{"compound": "MoO2IBr", "space_group": "#9", "method": "r2SCAN+rVV10", "nearest neighbours (Mo–O) [Å]": 1.71, "nearest neighbours (Mo–Br) [Å]": 2.48, "nearest neighbours (Mo–I) [Å]": 2.70}
{"compound": "Mg4NiPtIn2", "space_group": "#187", "method": "r2SCAN", "shear modulus [GPa]": 33.6, "Young's modulus [GPa]": 88.5, "Poisson ratio": 0.32, "density [g/cm³]": 6.33, "hydrostatic bulk modulus [GPa]": 78.2, "universal anisotropy index": 0.39}
{"compound": "La2Ni4Al3", "space_group": "#64", "method": "r2SCAN", "nearest neighbours (Ni–Al) [Å]": 2.46, "nearest neighbours (La–Ni) [Å]": 2.66}
{"compound": "HfTiIr2Cu2Ga2", "space_group": "#115", "method": "r2SCAN", "nearest neighbours (Cu–Ga) [Å]": 2.60, "nearest neighbours (Ti–Cu) [Å]": 2.60, "nearest neighbours (Ir–Ga) [Å]": 2.62, "nearest neighbours (Ti–Ir) [Å]": 2.62, "nearest neighbours (Hf–Ir) [Å]": 2.72}
{"compound": "CsMnScSe3", "space_group": "Cmcm", "method": "r2SCAN+rVV10", "volume [Å³ per atom]": 28}
{"compound": "Sc5Pd9Si7", "space_group": "#174", "method": "r2SCAN", "formation energy [eV per atom]": -0.9}
{"compound": "Ca3RhIn2", "space_group": "C2/c", "method": "r2SCAN", "nearest neighbours (Ca–Rh) [Å]": 2.66, "nearest neighbours (In–In) [Å]": 2.79}
{"compound": "Ca2ZnO3", "space_group": "#71", "method": "r2SCAN", "distance to the next valence band [eV]": 0.03}
{"compound": "Sr3Zn7Ga4", "space_group": "#12", "method": "r2SCAN", "absorption of a small sphere in water (400 to 700 nm) [μm²/μm³]": 15, "absorption of a small sphere in water (700 to 1350 nm) [μm²/μm³]": 3.7}
{"compound": "SrPtCu2", "space_group": "#59", "method": "r2SCAN", "permittivity at 633 nm (ε1)": -4.1, "permittivity at 633 nm (ε2)": 13}
{"compound": "K2MgPa2Se6", "space_group": "#12", "method": "r2SCAN+rVV10 shifted to the HSE06 gap", "refractive index at long wavelengths": 2.18, "electronic permittivity": 4.77, "refractive index at 589 nm": 2.33, "birefringence at long wavelengths": 0.177, "birefringence at 589 nm": 0.270, "onset of direct absorption at 1 per μm [eV]": 2.21}
{"compound": "Ti4Co2Pt3", "space_group": "#164", "method": "r2SCAN + SOC", "orbital moments (spins along c, Co) [μB]": 0.042, "orbital moments (spins along a, Co) [μB]": 0.041}